{"compound": "RbVSe2", "space_group": "I-4m2", "method": "OFR2", "total magnetic moment per atom [Bohr magnetons per atom]": 0.50}
{"compound": "LaFe2Si", "space_group": "C2/m", "method": "optB88-vdW", "total magnetic moment per atom [Bohr magnetons per atom]": 0.65}